We ran N12 on an iridium atom occupying a silicon lattice site in reidite (zirconium orthosilicate) (25% Ir doping) and found that its calculated widest gap near the Fermi level is 1.620 eV and its calculated gap between filled and empty levels is 0.059 eV. Experiment gives undoped ZrSiO4 (phase not stated) a band gap of 6.5 eV.
We ran PBEsol+D3 on a neutral Al vacancy in Al3PO7 (space group R3m) (33-atom cell) and found that its calculated widest gap near the Fermi level is 4.795 eV and its calculated gap between filled and empty levels is 0.106 eV.
When a neutral silicon antisite on the germanium site (4-fold site) in ordered SnGe1.5Si0.5N4 (space group Imm2, #44) (28 atoms/cell) is calculated with DFT-r2SCAN, the calculated widest gap near the Fermi level is 1.410 eV and the calculated gap between filled and empty levels is 1.410 eV.
We ran DFT-r2SCAN on InGa3Al2N6 (space group Pmm2) and found that its calculated widest gap near the Fermi level is 1.882 eV and its calculated gap between filled and empty levels is 1.882 eV.